Simulation summary

formula & system & functional & average volume per cation [Å³] \\
\hline
Sr+Sn co-substituted AlN in the zinc blende structure (cation site fractions: Sr 25%, Sn 25%) & unstressed, disorder represented by a single Al24Sr12Sn12N48 quasirandom cell & r2SCAN+rVV10 & 27.44 \\